Computed values

bare tetragonal SrTiO3(001), TiO2-ended, ordered monolayer of the carboxylic acid C11H5F17O2 (R-COOH → RCOO* + H*, R = 1H,1H,2H,2H-perfluorodecyl, H* on a surface anion), 2.2 molecules per nm², 2 per cell; rev-vdW-DF2 (remark: this kind of calculation missed its lab check; such tilts were far too large); mean tilt of the tails from the surface normal 58.5 degrees
Tl-doped 4H-SiC (P6₃mc, 3.0×10²¹ cm⁻³, 6.25% of C sites substituted), periodic array of neutral dopants, site beside 4 Si (hexagonal), at the undoped r2SCAN lattice, site symmetry 3m, no spin-orbit coupling; LAK on r²SCAN geometries (remark: not checked against measurements; the structure may be peculiar to so small a cell; another form is close in energy, and other methods may prefer it); shift on doping of the lowest level into which the valence band edge splits -0.304 eV; spectral weight of the lowest level into which the valence band edge splits 71 %; shift on doping of the second-lowest level into which the valence band edge splits 3.961 eV; spectral weight of the second-lowest level into which the valence band edge splits 11 %
4H-SiC, S_C–N_i, on the hexagonal site of C, net spin 1 μB at charge 0 and 0 μB at charge -1, in a metastable form at charge 0; HISS (remark: one charge is never the lowest (negative U)); mass-weighted displacement ΔQ between the charge states (0/-1) 1.21 amu^½ Å; largest displacement of an atom between the charge states (0/-1) 0.10 Å
reaction ScCp3* + H* → ScCp2* + CpH* on Sc/Si-terminated ScSi(010) (axes c < a < b); harmonic transition-state theory on rev-vdW-DF2 (remark: this method missed its lab check on barriers; the barrier may be far too high, as the path may not begin at the reactant's lowest pose; only an estimate, as no saddle converged); log10 of the backward rate constant in s⁻¹ (300 °C, per site at unit coverages) 5.4
hydrogenated silicon-rich silicon nitride (SRN, a-SiN:H, H atomic fraction 13%) represented by Si52N56H16, reaction Si-Si + H2 → Si-H + H-Si of one molecule with one Si-Si bond, at one 2.37 Å bond picked as typical, with the attacked Si bonded to 2 N and 2 Si, and the leaving Si to 1 H, 2 N and 1 Si at angles of 100°, 114° and 119° to the bond; r²SCAN+rVV10 (remark: the glass is a bond-switching model; the highest of 2 saddles; a higher saddle may lie on the way); theoretical gap of the cell at Γ (at the transition state) 1.96 eV
wurtzite GaN (P63mc), In on Ga's site next to Zn on Ga's site, charge -1, atom: Zn with 4 N at 2.00 to 2.02 Å, part of the defect; PBEsol ΔSCF on r²SCAN geometries (remark: such values missed their lab check, which had only other elements); core-level Zn 2p binding-energy shift (relative to Zn on Ga's site at charge -1) 0.00 eV
additional gallium atom in the amorphous Ru50Zr50 matrix, relaxed from the largest voids, mean over sites; r2SCAN meta-GGA (remark: this method missed its lab check; a learned potential made the glass; single hops understate the barrier to diffusion); barrier of the easiest single hop 1.12 eV
the reaction Al(C2H5)3* → Al(C2H5)2* + C2H5* on Al/Ru-terminated RuAl(110); harmonic transition-state theory on rev-vdW-DF2 (remark: this method missed its lab check on barriers); log10 of the forward rate constant in s⁻¹ (200 °C) 9.7; log10 of the forward rate constant in s⁻¹ (300 °C) 10.3; log10 of the forward rate constant in s⁻¹ (400 °C) 10.8; log10 of the backward rate constant in s⁻¹ (300 °C, per site at unit coverages) 7.1; log10 of the reaction probability per collision from the gas (300 °C) 0.0